Computed values

- ScGaAl2P4 [P4/mmm, No. 123], (110)-oriented surface, film 7.7 angstroms in thickness: r2SCAN (remark: doubtful) D(E) averaged from about 0.2 eV below to about 0.2 eV above EF 0.231 states/eV per atom
- CaF2-type NiSi2, (110)-oriented surface, film 5.7 angstroms in thickness: PBEsol D(E) averaged from about 0.2 eV below to about 0.2 eV above EF 0.472 states/eV per atom
- B27 TiSi, (001)-oriented surface, film 19.9 angstroms in thickness: LDA (VWN) D(E) averaged from about 0.2 eV below to about 0.2 eV above EF 0.599 states/eV per atom
- Heusler TiFe2Sn [Fm-3m, No. 225], (110)-oriented surface, film 4.2 angstroms in thickness: PBEsol (remark: doubtful) D(E) averaged from about 0.2 eV below to about 0.2 eV above EF 1.615 states/eV per atom
- LuNi2B2C [I4/mmm, No. 139], (100)-oriented surface, film 6.9 angstroms in thickness: PBE D(E) averaged from about 0.2 eV below to about 0.2 eV above EF 0.499 states/eV per atom
- FeB-type HfSi [Pnma]: PBEsol D(E) averaged from about 0.2 eV below to about 0.2 eV above EF 0.216 states/eV per atom
- TiNbO4 [Cmmm, No. 65], (010)-oriented surface, film 6.8 angstroms in thickness: PBE D(E) averaged from about 0.2 eV below to about 0.2 eV above EF 0.700 states/eV per atom
- ThRu2Ge2 [I4/mmm]: r2SCAN+D3(BJ)+SOC D(E) averaged from about 0.2 eV below to about 0.2 eV above EF 0.446 states/eV per atom